First-principles data

Compound & Space group & Case & Functional & Result \\
\hline
Ta$_{2}$TiNb$_{2}$C$_{5}$ & R3m & under an applied pressure of 2 GPa & rSCAN & density of states within about 0.2 eV of the Fermi energy 0.295 states/eV per atom \\
TiMn$_{2}$S$_{4}$ & Cm & +0.8% isotropic strain within the (001) plane & r²SCAN & density of states within about 0.2 eV of the Fermi energy 0.256 states/eV per atom; spin polarisation in the vicinity of the Fermi level 65.33 %; maximum atom-resolved spin moment 4.344 μ_B; strain energy per atom 0.559 meV atom⁻¹; mean in-plane normal stress in the tension-positive convention 0.831 GPa \\
SnInLaCa & Amm2 & - & SG4 & density of states within about 0.2 eV of the Fermi energy 0.634 states/eV per atom; average band velocity magnitude at E$_{F}$ 3.038 10⁵ m/s \\
Bi2Te3-type diindium tritelluride & R$\bar{3}$m & - & BEEF-vdW & density of states within about 0.2 eV of the Fermi energy 0.303 states/eV per atom; energy difference ΔE with respect to the F$\bar{4}$3m phase 35.22 meV atom⁻¹ \\
Mo$_{2}$NbTiO$_{6}$ & R3 & - & r²SCAN-L & density of states within about 0.2 eV of the Fermi energy 0.235 states/eV per atom; spin polarisation in the vicinity of the Fermi level -79.88 %; maximum atom-resolved spin moment 1.796 μ_B \\
KBiRu2O6 & P4/mmm & - & PBEsol & density of states within about 0.2 eV of the Fermi energy 0.528 states/eV per atom; polycrystalline shear modulus in the Voigt-Reuss-Hill approximation 80.21 GPa; Hill Young's modulus E$_{H}$ 211.9 GPa; elastic modulus C$_{11}$ 303.9 GPa; elastic modulus C$_{12}$ 107.6 GPa; elastic modulus C$_{13}$ 146.4 GPa \\
IrYSi$_{3}$ & I4mm & - & LDA & density of states within about 0.2 eV of the Fermi energy 0.293 states/eV per atom \\
WHfCN & P3m1 & - & WC & density of states within about 0.2 eV of the Fermi energy 0.330 states/eV per atom \\
Al$_{4}$IrRh$_{3}$ & P4/mmm & -1% isotropic strain within the (110) plane & r²SCAN & density of states within about 0.2 eV of the Fermi energy 0.260 states/eV per atom; strain energy per atom 3.673 meV atom⁻¹; mean in-plane normal stress in the tension-positive convention -4.489 GPa \\
Mo$_{3}$Ti$_{4}$Nb$_{2}$ & P$\bar{3}$m1 & - & PBEsol & density of states within about 0.2 eV of the Fermi energy 1.503 states/eV per atom \\
Al$_{2}$Pt$_{3}$Co & P4mm & - & LDA (VWN) & density of states within about 0.2 eV of the Fermi energy 0.669 states/eV per atom \\
Ni$_{7}$Ta & P$\bar{6}$m2 & - & PBEsol & density of states within about 0.2 eV of the Fermi energy 1.424 states/eV per atom; polycrystalline shear modulus in the Voigt-Reuss-Hill approximation 89.53 GPa; Hill Young's modulus E$_{H}$ 238.5 GPa; elastic modulus C$_{11}$ 368.4 GPa; elastic modulus C$_{12}$ 186.1 GPa; elastic modulus C$_{13}$ 150.9 GPa \\